crystal & case & method & remark & result \\
\hline
NH$_3$ on Ru(10$\bar{1}$5) with 8.9 preadsorbed NH per nm² & supercell area of 1.35 nm² & rev-vdW-DF2 & - & net QTAIM charge on the adsorbate 0.12 e; adsorption-induced work function change -0.06 eV; maximum harmonic vibrational wavenumber of the adsorbate 3403 1/cm \\
Al(CH$_3$)F adsorbate on NiAl(100), Al-terminated & - & rev-vdW-DF2 & - & net QTAIM charge on the adsorbate -0.51 e; change in work function due to adsorption of one adsorbate per 1.0 nm² 0.14 eV; maximum harmonic vibrational wavenumber of the adsorbate 3018 1/cm \\
SiCl4 adsorbed on Si-terminated Mo3Si(110) precovered with 4.4 Cl per nm² & 1.35 nm² cell & rev-vdW-DF2 & - & net QTAIM charge on the adsorbate -0.02 e; adsorption-induced work function change -0.43 eV; maximum harmonic vibrational wavenumber of the adsorbate 598 1/cm \\
CCHCHCHCHCC on Al/Cu-terminated θ-CuAl$_2$(101) & - & rev-vdW-DF2 & - & net QTAIM charge on the adsorbate -3.89 e; change in work function due to adsorption of one adsorbate per 1.41 nm² -0.21 eV; maximum harmonic vibrational wavenumber of the adsorbate 3054 1/cm \\
atomic N adsorbed on GaN(0001), with three Cl for every four top Ga atoms & at an adsorbate coverage of 0.95 per square nanometre & r²SCAN+rVV10 & the slab has an unscreened polarization field; at best metastable, as a reacted form is lower in r2SCAN+rVV10; a bond of the surface opens & net atoms-in-molecules (Bader) charge on the adsorbate -0.73 e; vacuum level shift ΔE$_{vac}$ due to adsorption -0.02 eV; absolute value of the Hirshfeld magnetic moment on the adsorbate 0.56 Bohr magnetons \\
SiH2(NHtBu)2 adsorbed on hydroxylated rutile SnO2(110), with 4.7 terminal OH and 4.7 bridging OH per nm² & coverage 0.58 per nm², intact & r²SCAN+rVV10 & at best metastable, as a reacted form is lower in r2SCAN+rVV10 & net atoms-in-molecules (Bader) charge on the adsorbate 0.06 e; vacuum level shift ΔE$_{vac}$ due to adsorption -0.25 eV \\
C$_2$H$_4$ adsorbate on bixbyite Y$_2$O$_3$(111) bearing 3.1 bridging F per nm² from fluorination & adsorbed as the whole molecule, 0.52 per square nanometre & r²SCAN+rVV10 & - & net atoms-in-molecules (Bader) charge on the adsorbate 0.00 e; vacuum level shift ΔE$_{vac}$ due to adsorption -0.08 eV \\
Ir(C2H4)2Cp adsorbed on Ir(211) precovered with 4.4 CO per nm² & supercell area of 1.82 nm² & rev-vdW-DF2 & - & net QTAIM charge on the adsorbate -0.16 e; adsorption-induced work function change -1.03 eV; maximum harmonic vibrational wavenumber of the adsorbate 3111 1/cm \\
WF$_6$ adsorption on AlN(10$\bar{1}$0) bearing Al–OH and N–H terminations, one per top atom & adsorbed as the whole molecule, 1.08 per square nanometre & r²SCAN+rVV10 & partly dissociated, with a bond stretched by over 18%; the surface is metastable, as it has a lower form; at best metastable, as a reacted form is lower in r2SCAN+rVV10; a bond of the surface opens & net atoms-in-molecules (Bader) charge on the adsorbate -0.64 e; vacuum level shift ΔE$_{vac}$ due to adsorption 0.78 eV \\
H$_2$ on Al-terminated RuAl(100) with 14.9 preadsorbed Al atoms per nm² & supercell area of 1.07 nm² & rev-vdW-DF2 & the layer is metastable & net QTAIM charge on the adsorbate -0.02 e; adsorption-induced work function change -0.03 eV; maximum harmonic vibrational wavenumber of the adsorbate 4260 1/cm \\
SiH$_2$I* on Si-terminated HfSi(210) (cell axes b < c < a) & - & rev-vdW-DF2 & some starts fell apart, so it may be short-lived & net QTAIM charge on the adsorbate -0.70 e; change in work function due to adsorption of one adsorbate per 1.07 nm² 0.27 eV; maximum harmonic vibrational wavenumber of the adsorbate 2080 1/cm \\
SiH$_3$N(CH$_3$)$_2$ adsorbed on Si-terminated NbSi$_2$(10$\bar{1}$2) precovered with 5.2 I per nm² & supercell area of 1.53 nm² & rev-vdW-DF2 & an adsorbed state may be short-lived & net QTAIM charge on the adsorbate -0.11 e; adsorption-induced work function change -0.40 eV; maximum harmonic vibrational wavenumber of the adsorbate 3089 1/cm \\